{"compound": "clean (110) facet of W", "system": "inhibitor layer of benzenethiol (bound by PhSH → C6H5S* + ½ H2), A = 1.48 nm² per cell", "method": "RPBE//r2SCAN+rVV10", "remark": "r2SCAN+rVV10 missed its lab check on layers' densities and losses", "mean reaction energy of the molecules added between 0 and 0.7 per nm² [eV]": -2.42}
{"compound": "methylated amorphous SiO2 with 2.8 Si-CH3/nm² and 1.4 OH/nm² (model of SiOCH)", "system": "tris(tert-butoxy)(hydroxy)silane adsorbed on a full inhibitor layer of (dimethylamino)trimethylsilane (bound by SiMe3(NMe2) + H* → SiC3H9* + C2H7N; 0.7 per nm²), A = 1.45 nm² per cell", "method": "optB88-vdW//r2SCAN+rVV10", "remark": "not checked against measurements; one patch of a glass that a learned potential made; the slab may have a lower form", "molecular adsorption energy (negative if bound) [eV]": -1.28}
{"compound": "clean (111) facet of Cu", "system": "tris(acetylacetonato)rhodium adsorbed, A = 1.48 nm² per cell", "method": "RPBE//r2SCAN+rVV10", "remark": "not checked against measurements; a lower, reacted state exists", "molecular adsorption energy (negative if bound) [eV]": 1.70}
{"compound": "amorphous HfO2 with 6.7 OH per 100 Å² of surface", "system": "reaction Hf(NO3)4 → Hf(NO3)3* + NO3* at a full inhibitor layer of (dimethylamino)trimethylsilane (bound by SiMe3(NMe2) + H* → SiC3H9* + C2H7N; 2.5 per nm²), less one molecule per cell,, lateral cell area 1.19 nm², under 10 Pa of gas", "method": "transition-state theory on ωB97M-V//r2SCAN+rVV10", "remark": "not checked against measurements; one patch of a glass that a learned potential made; the product can fall back, so it assumes a further step that takes 1 s; with estimated vibrations", "log₁₀ of the net reaction rate per surface site (s⁻¹) at 150 °C, side reactions ignored": 0.9, "log₁₀ of the net reaction rate per surface site (s⁻¹) at 250 °C, side reactions ignored": 1.1, "log₁₀ of the net reaction rate per surface site (s⁻¹) at 350 °C, side reactions ignored": 1.2}
{"compound": "bare TiN(100)", "system": "reaction Ru(cymene)(chd) → Ru(chd)* + cymene* (Ru(cymene)(chd) = (1,3-cyclohexadiene)(p-cymene)ruthenium) at a full inhibitor layer of aniline (bound by aniline → C6H6N* + ½ H2; 4.5 per nm²), less one molecule per cell,, 1.78 nm² cell, gas at 10 Pa", "method": "transition-state theory on optB88-vdW//r2SCAN+rVV10", "remark": "not checked against measurements; from a constrained structure, not a true saddle; its electronic state is in doubt; the final products' energy is unknown; the inhibitors move aside, over an unknown barrier; with estimated vibrations", "log₁₀ of the net reaction rate per surface site (s⁻¹) at 150 °C, side reactions ignored": -53.9, "log₁₀ of the net reaction rate per surface site (s⁻¹) at 250 °C, side reactions ignored": -44.1, "log₁₀ of the net reaction rate per surface site (s⁻¹) at 350 °C, side reactions ignored": -37.4}
{"compound": "Ru(0001), with a quarter layer of O in hcp hollows (2×2)", "system": "MoCl5 adsorbed, 1.01 nm² cell", "method": "transition-state theory on optB88-vdW//r2SCAN+rVV10", "remark": "not checked against measurements", "Arrhenius E_a for molecular desorption at 250 °C [eV]": 3.47, "log10[k_des,mol (s⁻¹)] at 150 °C": -22.8, "log10[k_des,mol (s⁻¹)] at 250 °C": -14.9, "log10[k_des,mol (s⁻¹)] at 350 °C": -9.6, "log10[k_des,mol (s⁻¹)] at 450 °C": -5.7}